3C-CSi (F4̄3m), Zn_Si, 3C polytype, charge -1, spin 1/2, about C3v symmetry, nucleus: Si with 4 C at 1.88 to 1.89 Å, 3.43 Å from the atom with the most spin, mean of 3 alike by PBEsol on HSE06 geometries (remark: the isotropic part lacks core polarization) → isotropic HFCC of ²⁹Si 3.14 MHz, ²⁹Si dipolar hyperfine coupling T (A∥ = a_iso + 2T) -0.21 MHz
α-quartz O₂Si (P3₂21), nearest-neighbor Kᵢ–Mg_Si pair, charge 0, spin 1/2, about C1 symmetry, nucleus: Si with 4 O at 1.60 to 1.63 Å, 1.63 Å from the atom with the most spin by r2SCAN on HSE06 geometries (remark: HSE06, which gave the structure, may spread the hole too far; the isotropic part lacks core polarization) → isotropic HFCC of ²⁹Si 25.6 MHz, ²⁹Si dipolar hyperfine coupling T (A∥ = a_iso + 2T) -0.82 MHz
diamond cubic Si (Fd3̄m), nearest-neighbor Au_Si–Al_Si pair, charge 0, spin 1, about C3v symmetry, nucleus: Si with 3 Si at 2.34 to 2.36 Å and 1 Au at 2.42 Å, 2.42 Å from the atom with the most spin, mean of 3 alike by HSE06 (remark: the ground state is unsure; the isotropic part lacks core polarization) → isotropic HFCC of ²⁹Si -34.9 MHz, ²⁹Si dipolar hyperfine coupling T (A∥ = a_iso + 2T) -15.0 MHz
zinc-blende GeSi, Nb_Si, an ordered alloy, charge 0, spin 1/2, about D2d symmetry, nucleus: Si with 4 Ge at 2.40 Å, 3.95 Å from the atom with the most spin, mean of 4 alike by HSE06 (remark: the isotropic part lacks core polarization) → isotropic HFCC of ²⁹Si -1.58 MHz, ²⁹Si dipolar hyperfine coupling T (A∥ = a_iso + 2T) 0.33 MHz
monoclinic O₂Zr, nearest-neighbor Si_Zr–Si_Zr pair, charge +1, spin 1/2, about C1 symmetry, nucleus: Si with 4 O at 1.64 to 1.66 Å, part of the defect, 2.89 Å from the atom with the most spin by HSE06 (remark: the isotropic part lacks core polarization) → isotropic HFCC of ²⁹Si 17.1 MHz, ²⁹Si dipolar hyperfine coupling T (A∥ = a_iso + 2T) -0.59 MHz
hexagonal La₂O₃ (P3̄m1), nearest-neighbor Oᵢ–Si_La pair, charge 0, spin 1/2, about C1 symmetry, nucleus: Si with 4 O at 1.65 to 1.66 Å, part of the defect, 3.07 Å from the atom with the most spin by HSE06 (remark: this charge is never the stable one; the isotropic part lacks core polarization) → isotropic HFCC of ²⁹Si 16.6 MHz, ²⁹Si dipolar hyperfine coupling T (A∥ = a_iso + 2T) -0.57 MHz
HfO₄Si (I4₁/amd), Mn_Hf, charge 0, spin 3/2, about C2v symmetry, nucleus: Si with 4 O at 1.60 to 1.64 Å, 2.66 Å from the atom with the most spin by r2SCAN on HSE06 geometries (remark: the isotropic part lacks core polarization) → isotropic HFCC of ²⁹Si -4.70 MHz, ²⁹Si dipolar hyperfine coupling T (A∥ = a_iso + 2T) -1.00 MHz
Si2N2O (Cmc21), B on Si's site next to N on O's site, charge +1, spin 1/2, about C1 symmetry, nucleus: Si with 1 O at 1.60 Å and 3 N at 1.69 to 1.83 Å, 2.74 Å from the atom with the most spin by HSE06 (remark: the isotropic part lacks core polarization) → isotropic HFCC of ²⁹Si -31.5 MHz, ²⁹Si dipolar hyperfine coupling T (A∥ = a_iso + 2T) -3.45 MHz
monoclinic HfO2 (P21/c), Lu on Hf's site next to Si on Hf's site, charge 0, spin 1/2, about C1 symmetry, nucleus: Si with 5 O at 1.67 to 1.84 Å, part of the defect, 2.95 Å from the atom with the most spin by PBEsol on HSE06 geometries (remark: a lower, rearranged state exists; the isotropic part lacks core polarization) → isotropic HFCC of ²⁹Si 16.3 MHz, ²⁹Si dipolar hyperfine coupling T (A∥ = a_iso + 2T) -0.39 MHz
HfO₄Zr (Pc), nearest-neighbor Oᵢ–Si_Hf pair, polar orthorhombic phase, Hf and Zr in alternate (001) planes, charge +1, spin 1/2, about C1 symmetry, nucleus: Si with 6 O at 1.73 to 1.88 Å, part of the defect, 1.83 Å from the atom with the most spin by DD-PBE0 on HSE06 geometries (remark: this charge is never the stable one; the isotropic part lacks core polarization) → isotropic HFCC of ²⁹Si 15.2 MHz, ²⁹Si dipolar hyperfine coupling T (A∥ = a_iso + 2T) -0.64 MHz
wurtzite AlN (P63mc), O on N's site next to Si on Al's site, charge +1, spin 1/2, about Cs symmetry, nucleus: Si with 3 N at 1.78 Å, part of the defect and with the most spin by r2SCAN on HSE06 geometries (remark: this charge is never the stable one; the isotropic part lacks core polarization) → isotropic HFCC of ²⁹Si -927 MHz, ²⁹Si dipolar hyperfine coupling T (A∥ = a_iso + 2T) -60.1 MHz
rutile GeO2 (P42/mnm), As on Ge's site next to Si on Ge's site, charge 0, spin 1/2, about C2v symmetry, nucleus: Si with 6 O at 1.78 to 1.86 Å, part of the defect, 2.86 Å from the atom with the most spin by DD-PBE0 on HSE06 geometries (remark: this charge is never the stable one; the isotropic part lacks core polarization) → isotropic HFCC of ²⁹Si -17.7 MHz, ²⁹Si dipolar hyperfine coupling T (A∥ = a_iso + 2T) 0.26 MHz